Formula, Space group, Case, Functional, Remark, Result
hexagonal ordered In0.5Ga0.5Se, "P-6m2, no. 187", "Pb at the Ga position (next to 1 In and 3 Se), 1 out of 12", HSE06+D3(BJ), doubtful, net spin moment of the cell 1 μB
Cu2CdSnSe3Te, Cm, "Ni substituting for Cu, 25% Ni", DFT-HSE06, -, net spin moment of the cell 1 μB; largest spin moment on one atom 0.951 μB
Zr6Fe3Al8Ni, C2, close pair, DFT-PBEsol, "not the ground state; doubtful: the cells may be in different spin or electronic states, so their differences needn't come from the stated change", net spin moment of the cell 0.001 μB; largest spin moment on one atom 0.574 μB
α-Ge3N4, -, "vanadium at the Ge position (site 2 of 2), 1 out of 12", DFT-PBEsol, -, net spin moment of the cell 1 μB; largest spin moment on one atom 0.735 μB
AgAlS2, P3m1, "Ti substituting for Ag, 1 in 9", DFT-PBEsol, -, net spin moment of the cell 3 μB; largest spin moment on one atom 1.451 μB
tetragonal ordered LiIn0.5Ga0.5Se2, "I-4, no. 82", "neutral In-site vacancy, 40 atoms/cell", AM05, -, net spin moment of the cell 1 μB; largest spin moment on one atom 0.106 μB
zinc-blende MgSe, -, "Ti at the Mg position, 1 out of 27", DFT-PBEsol, -, net spin moment of the cell 1.935 μB; largest spin moment on one atom 1.436 μB
cubic LiCu3MnS4, "P-43m, no. 215", "neutral Cu-on-Mn antisite, 36 atoms/cell", DFT-PBEsol, -, net spin moment of the cell 6.121 μB; largest spin moment on one atom 2.381 μB
C40 CrSi2, "P6_222, no. 180", "Cd at the Si position, x_Cd = 16.7%", DFT (LDA), "doubtful: the moment doesn't fit the electron count, so bands are partly filled on this k-mesh", net spin moment of the cell 0.778 μB; largest spin moment on one atom 0.385 μB
trigonal In5GaSe3S3, "P3m1, no. 156", "Pb at the Ga position, 1 out of 4", DFT (LDA), doubtful, net spin moment of the cell 0.233 μB; largest spin moment on one atom 0.033 μB
tetragonal InSb2O4Br, "P4/mmm, no. 123", "Se at the Br position, 1 out of 4", SOGGA, doubtful, net spin moment of the cell 0.260 μB; largest spin moment on one atom 0.091 μB
hexagonal ZnTe, "P6_422, no. 181", "Cr at the Zn position, 1 out of 12", DFT-PBEsol, -, net spin moment of the cell 4 μB; largest spin moment on one atom 3.665 μB
monoclinic CaAl2O4, "P2_1/m, no. 11", "Na at the Al position (site 1 of 2), 1 out of 8", DFT-PBEsol, -, net spin moment of the cell 2 μB; largest spin moment on one atom 0.299 μB
Cu2HgSnS4, I-42m, "As substituting for Hg, 1 in 4", DFT (LDA), doubtful, net spin moment of the cell 0.001 μB; largest spin moment on one atom 0.000 μB
HfSnSe4, P-3m1, "V substituting for Sn, 1 in 6", DFT-PBEsol, doubtful, net spin moment of the cell 0.131 μB; largest spin moment on one atom 0.161 μB
monoclinic IrS2O8, "C2/m, no. 12", "N at the O position (site 1 of 3), 1 out of 24", DFT (LDA), "doubtful: the moment doesn't fit the electron count, so bands are partly filled on this k-mesh", net spin moment of the cell 1.825 μB; largest spin moment on one atom 0.421 μB
orthorhombic CsOsNO3, "Pnma, no. 62", "Cl at the O position (3-fold site), 1 out of 12", DFT-PBEsol, -, net spin moment of the cell 1 μB; largest spin moment on one atom 0.300 μB
monoclinic V4O9Br, "Cm, no. 8", closely spaced impurity pair, DFT-PBEsol, -, net spin moment of the cell 2 μB; largest spin moment on one atom 0.358 μB
orthorhombic ordered In0.25Ga0.25Al0.5Sb, "Amm2, no. 38", "neutral Sb-site vacancy (site 2 of 6), 32 atoms/cell", DFT-r2SCAN, doubtful, net spin moment of the cell 0.333 μB; largest spin moment on one atom 0.046 μB
In7GaTe2Se6, P3m1, "neutral In vacancy (site 6 of 7), 48-atom cell", r2SCAN+D3(BJ), doubtful, net spin moment of the cell 0.333 μB; largest spin moment on one atom 0.024 μB
monoclinic SrHOI, "C2/m, no. 12", "neutral H-site vacancy, 32 atoms/cell", DFT-PBEsol, -, net spin moment of the cell 1 μB; largest spin moment on one atom 0.580 μB
orthorhombic Ac2FeN3, "Immm, no. 71", "Ti at the Fe position, 1 out of 6", HISS, doubtful, net spin moment of the cell 2 μB
Tl2GeF6, Fm-3m, "O substituting for F, 1 in 24", r2SCANh, -, net spin moment of the cell 1 μB; largest spin moment on one atom 0.648 μB
PbGe4O9, C2, "In substituting for Ge (site 3 of 3), 1 in 8", TASK, -, net spin moment of the cell 1 μB; largest spin moment on one atom 0.227 μB
orthorhombic EuBrI, "Pnma, no. 62", "neutral I self-interstitial, 24 atoms/cell", DFT-PBEsol, -, net spin moment of the cell 55 μB; largest spin moment on one atom 6.845 μB
tetragonal WCr2PtN, "P4/mmm, no. 123", "neutral C interstitial, 40 atoms/cell", DFT-HSE06, -, net spin moment of the cell 0.000 μB; largest spin moment on one atom 2.348 μB
melilite-type Sr2MnGe2O7, -, "neutral O-site vacancy (site 3 of 3), 48 atoms/cell", DFT-r2SCAN, -, net spin moment of the cell 20 μB; largest spin moment on one atom 4.212 μB
rhombohedral KIBr2, "R-3m, no. 166", "Te at the Br position, 1 out of 14", DFT-r2SCAN, -, net spin moment of the cell 1 μB; largest spin moment on one atom 0.440 μB
tetragonal Ga2AlBN4, "P-42m, no. 111", "neutral N self-interstitial, 32 atoms/cell", vdW-DF-cx, -, net spin moment of the cell 1 μB; largest spin moment on one atom 0.455 μB
ZrTeS4, -, "Sb substituting for S (next to 2 Te and 1 Zr) in a sheet, 1 in 48", r2SCAN+D3(BJ)-ATM, -, net spin moment of the cell 1 μB; largest spin moment on one atom 0.346 μB
BaSc2ZrO6, Pmn21, "La substituting for Ba, 1 in 4", DFT-r2SCAN, -, net spin moment of the cell 1 μB; largest spin moment on one atom 0.096 μB
tetragonal Ga2Se2Te, "I4_1md, no. 109", "Bi at the Te position, 1 out of 6", DFT-PBEsol, -, net spin moment of the cell 1 μB; largest spin moment on one atom 0.325 μB